DFT results

According to DFT-r2SCAN, tetragonal ordered InP$_{0.8}$As$_{0.2}$ [I-4] has a calculated width of the largest electronic gap close to E$_F$ of 0.841 eV and a calculated HOMO-LUMO energy gap ΔE$_{HL}$ of 0.841 eV.

According to DFT-r2SCAN, neutral $\mathrm{Vac_{Ta}}$ in cubic ZnTa$_2$N$_4$ [Fd-3m] (28-atom cell) (remark: doubtful: the moment doesn't fit the electron count, so bands are partly filled on this k-mesh) has a calculated width of the largest electronic gap close to E$_F$ of 0.284 eV and a calculated HOMO-LUMO energy gap ΔE$_{HL}$ of 0.000 eV.